Formula & Space group & Case & Functional & Result & lab value \\
\hline
SnBaF₄ & P2₁/c, No. 14 & - & r²SCAN & D_calc 4.63 g/cc; E_compound − E_competing phases 48 meV per atom; cohesive energy Ec 4.76 eV per atom & SnBaF4 (tetragonal, P4/nmm): density 5.15 g/cm³ (X-ray density) \\
V3O4F & Cc & - & r2SCAN+U & D_calc 4.58 g/cc; E_compound − E_competing phases 25 meV per atom & - \\
Mg(OH)F & Pnma & - & r²SCAN & D_calc 2.79 g/cc; E_compound − E_competing phases -5 meV per atom; cohesive energy Ec 4.56 eV per atom & Mg(OH)F (phase not stated): density 2.743 g/cm³ (X-ray density, X-ray cell volume) \\
GaCo₅Fe₄ & C2/m, No. 12 & - & r²SCAN & D_calc 8.50 g/cc; E_compound − E_competing phases 6 meV per atom; cohesive energy Ec 4.75 eV per atom; N(EF) 0.16 per eV per atom & - \\
Pb2SnC12ClF5 & P1 & no spin & r2SCAN+rVV10 & D_calc 4.78 g/cc; cohesive energy Ec 6.12 eV per atom & - \\
CaO₂ & I4/mmm, No. 139 & - & r²SCAN & D_calc 3.33 g/cc; E_compound − E_competing phases 76 meV per atom; cohesive energy Ec 4.67 eV per atom & density 3.23 g/cm³ \\
CdAg₂SiPo₄ & I-4, No. 82 & - & r2SCAN+rVV10 & D_calc 7.24 g/cc; E_compound − E_competing phases 114 meV per atom; cohesive energy Ec 2.75 eV per atom & - \\
Sn₃Ge₂As₂Te₅ & Cm, No. 8 & - & rev-vdW-DF2 & D_calc 6.19 g/cc & - \\
Cs2SrI2Cl2 & I4/mmm & - & r2SCAN+rVV10 & D_calc 3.73 g/cc; E_compound − E_competing phases 22 meV per atom; cohesive energy Ec 3.55 eV per atom & - \\
Fe₂Sr₂O₅ & I-42m, No. 121 & - & r2SCAN+U & D_calc 4.86 g/cc; E_compound − E_competing phases 87 meV per atom & - \\
alphaII-VO₅P & - & - & r2SCAN+rVV10 & D_calc 3.51 g/cc; E_compound − E_competing phases -89 meV per atom; cohesive energy Ec 5.72 eV per atom & - \\
Co₇Y₂B₃ & P6/mmm, No. 191 & - & r²SCAN & D_calc 7.48 g/cc; E_compound − E_competing phases 44 meV per atom; cohesive energy Ec 5.30 eV per atom; N(EF) 0.51 per eV per atom & - \\
Re₂La₂O₇ & Fd-3m, No. 227 & - & r²SCAN & D_calc 8.55 g/cc; E_compound − E_competing phases 117 meV per atom; cohesive energy Ec 6.46 eV per atom & - \\
SnTiCa₂O₆ & R3, No. 146 & - & r²SCAN & D_calc 4.46 g/cc; E_compound − E_competing phases 57 meV per atom; cohesive energy Ec 5.83 eV per atom & - \\
MnPt5As & P4/mmm & - & r²SCAN & D_calc 16.59 g/cc; E_compound − E_competing phases -9 meV per atom; cohesive energy Ec 5.36 eV per atom; N(EF) 0.40 per eV per atom & - \\
Pd₂UGe₂ & I4/mmm, No. 139 & - & PBE & D_calc 10.73 g/cc; E_compound − E_competing phases 23 meV per atom; cohesive energy Ec 4.69 eV per atom; N(EF) 1.20 per eV per atom & - \\
TlAg5Se3 & P4/nbm & - & PBE & D_calc 8.02 g/cc; E_compound − E_competing phases 13 meV per atom; cohesive energy Ec 2.63 eV per atom; N(EF) 0.12 per eV per atom & - \\
GaIr₂Fe₄As & P-4m2, No. 115 & - & PBE & D_calc 11.89 g/cc; E_compound − E_competing phases 130 meV per atom; cohesive energy Ec 5.06 eV per atom; N(EF) 0.48 per eV per atom & - \\
LiLaSn2 & Cmcm & - & PBE & D_calc 6.24 g/cc; E_compound − E_competing phases -3 meV per atom; cohesive energy Ec 3.68 eV per atom; N(EF) 0.31 per eV per atom & - \\
RhSc₂ & I4/mcm, No. 140 & - & r²SCAN & D_calc 5.34 g/cc; E_compound − E_competing phases 29 meV per atom; cohesive energy Ec 5.21 eV per atom; N(EF) 0.99 per eV per atom & - \\
defect chalcopyrite Ga₂CdTe₄ & I-4, No. 82 & - & r2SCAN+rVV10 & D_calc 5.66 g/cc; E_compound − E_competing phases -16 meV per atom; cohesive energy Ec 2.93 eV per atom & density 5.77 g/cm³ (defect chalcopyrite) \\
Rb₂O & P4/nmm, No. 129 & - & r²SCAN & D_calc 4.15 g/cc; E_compound − E_competing phases 49 meV per atom; cohesive energy Ec 2.46 eV per atom & Rb2O (Fm-3m): density 4 g/cm³, cohesive energy 179.8 kcal/mol (experimental atomization energy per formula unit) \\
LaC₉ & P-3m1, No. 164 & - & r2SCAN+rVV10 & D_calc 3.95 g/cc; cohesive energy Ec 7.46 eV per atom; N(EF) 0.23 per eV per atom & - \\
Gd₂CaO₄ & Cmcm, No. 63 & - & r²SCAN & D_calc 6.76 g/cc; E_compound − E_competing phases 92 meV per atom; cohesive energy Ec 6.56 eV per atom & - \\